According to r2SCAN meta-GGA, Al2In2N3Sb in Cm, #8 has a density of states within about 0.2 eV of the Fermi level of 0.164 states/eV per atom.
At the BLYP level, InCu4Sc in F-43m, #216 shows a density of states within about 0.2 eV of the Fermi level of 0.146 states/eV per atom.
At the r²SCAN+rVV10 level, B19 AuTi ((001) in-plane biaxial strain of +1%) (remark: doubtful: the average over energy may be far from the value at the Fermi level itself, and can even change the other way) shows a density of states within about 0.2 eV of the Fermi level of 0.747 states/eV per atom.
According to HSE06 hybrid DFT, AlTa2 in Fmmm, #69 has a density of states within about 0.2 eV of the Fermi level of 0.481 states/eV per atom and a mean Fermi velocity of 5.759 10⁵ m/s.
At the r2SCAN meta-GGA level, Al2AuZr in P4/mmm, #123 shows a density of states within about 0.2 eV of the Fermi level of 0.376 states/eV per atom and a mean Fermi velocity of 6.481 10⁵ m/s.
According to DFT-LDA, Sc2SbTe in P-6m2, #187 has a density of states within about 0.2 eV of the Fermi level of 0.490 states/eV per atom and a mean Fermi velocity of 4.356 10⁵ m/s.
At the MS-B86bl level, NiPtCo4 in P6/mmm, #191 (external pressure of 6 GPa) shows a density of states within about 0.2 eV of the Fermi level of 0.744 states/eV per atom, a spin polarisation near the Fermi level of -62.99 % and a largest spin moment on one atom of 1.976 μB.
According to r2SCAN meta-GGA, AuAg3La2Si4 in C222, #21 (external pressure of 4.5 GPa) has a density of states within about 0.2 eV of the Fermi level of 0.230 states/eV per atom.
At the r2SCAN meta-GGA level, InScLuMg in F-43m, #216 (lattice parameters set to MgLaScIn values) shows a density of states within about 0.2 eV of the Fermi level of 0.783 states/eV per atom, a mean Fermi velocity of 3.492 10⁵ m/s, a Drude plasma energy (mean over directions) of 3.343 eV and a resistivity times mean free path, ρλ (mean over directions) of 17.89 10⁻¹⁶ Ω m².
At the DFT-LDA level, Al3NiRu2 in P-3m1, #164 shows a density of states within about 0.2 eV of the Fermi level of 0.235 states/eV per atom.
At the vdW-DF3-opt1 level, ZnCuNb in P-6m2, #187 (lattice parameters set to NbIrZn values) shows a density of states within about 0.2 eV of the Fermi level of 0.669 states/eV per atom and a mean Fermi velocity of 3.220 10⁵ m/s.
At the SCAN level, NbZrN2 in Pmma, #51 shows a density of states within about 0.2 eV of the Fermi level of 0.438 states/eV per atom.
At the r2SCAN meta-GGA level, MgScPt in Cmcm (-4.5% biaxial strain in the (001) plane, other dimensions held) shows a density of states within about 0.2 eV of the Fermi level of 0.562 states/eV per atom, an energy relative to the unstrained cell of 67.50 meV/atom and a mean in-plane stress, positive in tension of -14.27 GPa.
At the r²SCAN+D3(BJ) level, AgBSe2 in C2/m, #12 shows a density of states within about 0.2 eV of the Fermi level of 0.285 states/eV per atom.
At the HSE06 hybrid DFT level, In3CuAgLa in P-6m2, #187 shows a density of states within about 0.2 eV of the Fermi level of 0.291 states/eV per atom.
According to GGA-PBEsol, B3N2As in P3m1 (at 2 GPa) has a density of states within about 0.2 eV of the Fermi level of 0.105 states/eV per atom, a Drude plasma energy (mean over directions) of 4.652 eV, a Drude plasma energy (in the basal plane) of 5.022 eV, a Drude plasma energy (along c) of 3.807 eV, a resistivity times mean free path, ρλ (mean over directions) of 18.70 10⁻¹⁶ Ω m² and a resistivity times mean free path, ρλ (in the basal plane) of 16.63 10⁻¹⁶ Ω m².